{"compound": "TiVO4", "space_group": "Pmn2_1, no. 31", "method": "DFT (r2SCAN)", "shear modulus μ [GPa]": 101, "Young's modulus [GPa]": 263}
{"compound": "Y2Ir2Sn", "space_group": "P4/mbm, no. 127", "method": "DFT (r2SCAN)", "ρ [g cm⁻³]": 10.56, "energy above the lowest-energy combination of other phases [meV atom⁻¹]": 133, "atomisation energy per atom [eV atom⁻¹]": 5.91, "electronic density of states at the Fermi level N(EF) [per eV per atom]": 0.59}
{"compound": "GaRhI6", "space_group": "Fdd2, no. 43", "method": "hybrid DFT (HSE06)", "calculated band-gap energy [eV]": 2.09}
{"compound": "KHgBi", "space_group": "Pnma", "method": "r2SCAN+rVV10", "formation enthalpy [eV atom⁻¹]": -0.37}
{"compound": "cesium tetrafluoroberyllate", "space_group": "F-43m, no. 216", "method": "DFT (PBE)", "magnetization M [μB per atom]": 0.00}
{"compound": "Hg2IBr3", "space_group": "P2_1, no. 4", "method": "r2SCAN+rVV10", "calculated band-gap energy [eV]": 2.30}
{"compound": "chromium nitride", "space_group": "P6_3/mmc, no. 194", "system": "spin-paired calculation", "expt.": "CrN (NaCl type, Fm-3m): cohesive energy = 5.14 eV per atom; CrN (fcc, Fm-3m): density = 6.12 g/cm³", "method": "DFT (PBE)", "ρ [g cm⁻³]": 6.76, "atomisation energy per atom [eV atom⁻¹]": 5.01, "electronic density of states at the Fermi level N(EF) [per eV per atom]": 1.12}
{"compound": "LiBeF3", "space_group": "C2/c", "method": "r2SCAN0", "average volume per atom [Å^3/atom]": 9.3}
{"compound": "zinc-blende HgSe", "space_group": "F-43m", "method": "DFT (PBE)", "magnetization M [μB per atom]": 0.00}
{"compound": "BaMg2P2", "space_group": "P-3m1, no. 164", "method": "diffusion Monte Carlo on cohesion (with LDA's fixed nodes)", "E_coh (DMC) [eV atom⁻¹]": 3.48}
{"compound": "Zr2Ti3Sn4", "space_group": "P6_3/mcm, no. 193", "method": "DFT (PBE)", "average volume per atom [Å^3/atom]": 20.6}
{"compound": "Ca3Ir", "space_group": "P4_2/mnm, no. 136", "method": "DFT (r2SCAN)", "formation enthalpy [eV atom⁻¹]": -0.23}